compound & symmetry & system & theory & remark & result \\
\hline
2H-copper indium oxide & - & - & r2SCAN meta-GGA & - & average surface energy of the equilibrium crystal shape 1.04 J m-2; fractional area of the dominant set of symmetry-equivalent faces on the Wulff polyhedron 57 %; degree of flatness of the equilibrium particle shape 1; elongation of the equilibrium crystal shape 1.83; sphericity of the Wulff shape 0.90; E$_{f}$ of a 5 nm nanoparticle -1.210 eV/atom \\
ordered Hf$_{0.5}$Zr$_{1.5}$Se & P4mm & - & r2SCAN meta-GGA & - & average surface energy of the equilibrium crystal shape 0.58 J m-2; fractional area of the dominant set of symmetry-equivalent faces on the Wulff polyhedron 70 %; degree of flatness of the equilibrium particle shape 4.36; elongation of the equilibrium crystal shape 1; sphericity of the Wulff shape 0.63; E$_{f}$ of a 5 nm nanoparticle -0.827 eV/atom \\
SbB3O6 & P212121 & - & r2SCAN+rVV10 & with most of the surface rearranged & average surface energy of the equilibrium crystal shape 0.27 J m-2; fractional area of the dominant set of symmetry-equivalent faces on the Wulff polyhedron 67 %; degree of flatness of the equilibrium particle shape 1.12; elongation of the equilibrium crystal shape 1.28; sphericity of the Wulff shape 0.83; E$_{f}$ of a 5 nm nanoparticle -2.220 eV/atom \\
KLa$_{4}$AlTiTa$_{4}$O$_{20}$ & P$\bar{1}$ & - & r2SCAN meta-GGA & - & average surface energy of the equilibrium crystal shape 0.33 J m-2; fractional area of the dominant set of symmetry-equivalent faces on the Wulff polyhedron 78 %; degree of flatness of the equilibrium particle shape 6.98; elongation of the equilibrium crystal shape 1.03; sphericity of the Wulff shape 0.52; E$_{f}$ of a 5 nm nanoparticle -3.282 eV/atom \\
Mo2 O4 Rb1 & P1̄ & - & r2SCAN meta-GGA & - & average surface energy of the equilibrium crystal shape 0.67 J m-2; fractional area of the dominant set of symmetry-equivalent faces on the Wulff polyhedron 47 %; degree of flatness of the equilibrium particle shape 2.25; elongation of the equilibrium crystal shape 1.27; sphericity of the Wulff shape 0.78; E$_{f}$ of a 5 nm nanoparticle -1.965 eV/atom \\
Ti$_{6}$GaC$_{5}$Sb & P3m1 & face: (0 1 5) & DFT (PBEsol) & - & average surface energy of the equilibrium crystal shape 0.97 J m-2; fractional area of the dominant set of symmetry-equivalent faces on the Wulff polyhedron 58 %; degree of flatness of the equilibrium particle shape 3.41; elongation of the equilibrium crystal shape 1; sphericity of the Wulff shape 0.68; E$_{f}$ of a 5 nm nanoparticle -0.670 eV/atom \\
BaFe10Ge5 & P4/m & - & r2SCAN meta-GGA & - & average surface energy of the equilibrium crystal shape 1.32 J m-2; fractional area of the dominant set of symmetry-equivalent faces on the Wulff polyhedron 29 %; degree of flatness of the equilibrium particle shape 1; elongation of the equilibrium crystal shape 1.14; sphericity of the Wulff shape 0.95; E$_{f}$ of a 5 nm nanoparticle 0.086 eV/atom \\
RuIr8 & I4/mmm & - & r2SCAN meta-GGA & - & average surface energy of the equilibrium crystal shape 2.76 J m-2; degree of flatness of the equilibrium particle shape 1; elongation of the equilibrium crystal shape 1.02; sphericity of the Wulff shape 0.93; E$_{f}$ of a 5 nm nanoparticle 0.284 eV/atom \\
perovskite YGaO$_{3}$ & - & - & r2SCAN meta-GGA & - & average surface energy of the equilibrium crystal shape 1.48 J m-2; fractional area of the dominant set of symmetry-equivalent faces on the Wulff polyhedron 50 %; degree of flatness of the equilibrium particle shape 1.02; elongation of the equilibrium crystal shape 1.05; sphericity of the Wulff shape 0.94; E$_{f}$ of a 5 nm nanoparticle -2.871 eV/atom \\
NaZn5S5I & Pca21 & - & r2SCAN+rVV10 & - & average surface energy of the equilibrium crystal shape 0.39 J m-2; fractional area of the dominant set of symmetry-equivalent faces on the Wulff polyhedron 58 %; degree of flatness of the equilibrium particle shape 2.25; E$_{f}$ of a 5 nm nanoparticle -0.936 eV/atom \\
W$_{5}$Ge$_{3}$ & P4/nmm & - & r2SCAN meta-GGA & - & average surface energy of the equilibrium crystal shape 2.07 J m-2; fractional area of the dominant set of symmetry-equivalent faces on the Wulff polyhedron 38 %; degree of flatness of the equilibrium particle shape 1.6; elongation of the equilibrium crystal shape 1; sphericity of the Wulff shape 0.88; E$_{f}$ of a 5 nm nanoparticle 0.358 eV/atom \\
ordered TaTe$_{1.5}$Se$_{0.5}$ & Cm & - & r2SCAN+D4 & - & average surface energy of the equilibrium crystal shape 0.33 J m-2; fractional area of the dominant set of symmetry-equivalent faces on the Wulff polyhedron 39 %; degree of flatness of the equilibrium particle shape 2.04; elongation of the equilibrium crystal shape 1.18; sphericity of the Wulff shape 0.81; E$_{f}$ of a 5 nm nanoparticle -0.450 eV/atom \\